Simulation summary

With r2SCAN+rVV10 shifted to the HSE06 gap, we obtain for CsAgYBr6 (space group C2) a calculated onset above band gap of 0.09 eV, an onset of direct absorption at 10 per μm of 1.30 eV and an efficiency of an ideal solar cell 0.5 μm thick by direct absorption of 19.9 %.

Calculations on Ag2MoO5 (space group C2/c) with r2SCAN yield an energy above hull of 75 meV/atom, a cohesive energy of 4.27 eV/atom and a density of 5.30 g/cm³.

Calculations on RhOF (space group Pmmn) with r2SCAN+rVV10 yield an electron mass (along b) of 0.15 m_e, an electron mass (along a) of 5.2 m_e and an electron mass (along c) of 8.2 m_e.

With r2SCAN+rVV10, we obtain for LiBaSbSe3 (space group Pbam) an electron mass (along c) of 0.35 m_e, an electron mass (along b) of 0.39 m_e and an electron mass (along a) of 1.7 m_e.

With r2SCAN, we obtain for BaRhZn (space group P-6m2) an interband ε2 (0.5 eV) of 8.4, an interband ε2 (0.75 eV) of 7.8, an interband ε2 (1 eV) of 13, an interband ε2 (1.25 eV) of 23, an interband ε2 (1.5 eV) of 21 and an interband ε2 (2 eV) of 16.

Calculations on NaTi2O2(AsO4) (space group C2/c) with r2SCAN yield a mean Bader basin volume (Na) of 8.2 Å³, a mean Bader basin volume (Ti) of 8.4 Å³, a mean Bader basin volume (As) of 15.1 Å³ and a mean Bader basin volume (O) of 16.6 Å³.

Calculations on Be3Fe4Si3O12Se (space group P2) with r2SCAN+U yield a mean field temperature of 38 K, a Curie Weiss temperature of -61 K, a magnon bandwidth of 2.6 meV and a fastest magnon speed of 0.49 km/s.

With r2SCAN, we obtain for Hf3Zr3ZnSb2 (space group P-62m) a mean Bader charge (Hf) of 0.84 e, a mean Bader charge (Zr) of 1.03 e, a mean Bader charge (Zn) of -1.90 e and a mean Bader charge (Sb) of -1.86 e.